Within EAM (force field), TaCoW2 (#216) (+3% (001) biaxial strain, out-of-plane dimension fixed) (remark: not the ground state) is found to have a strain-induced change in total energy of 38.03 meV per atom and a direction-averaged in-plane stress σip (positive for tension) of 12.68 GPa.